NiAs-type AlAs, Cr_{Al} center, 1 in every 18 substituted; DFT-r2SCAN; D(E) averaged from about 0.4 eV below to about 0.4 eV above E_F: 0.170 states/eV per atom; spin polarization around the Fermi energy: 7.81 %; M_tot per cell: 2.866 μB; maximum site-projected spin moment: 3.086 μB
W4Pt5Cu (space group P4/mmm); DFT-PBEsol; formation enthalpy: -0.23 eV per atom
ε-Ti2N (space group P42/mnm), V substituting for Ti, 12.5% V; SCAN+rVV10; D(E) averaged from about 0.4 eV below to about 0.4 eV above E_F: 0.489 states/eV per atom
SrTa4O11 (space group P6_322), Nb_{Ta} center (site 2 of 2), 1 in every 8 substituted; r2SCAN+D3(BJ)-ATM (remark: doubtful: it includes the strain energy of another functional's geometry); substitution energy: 0.78 eV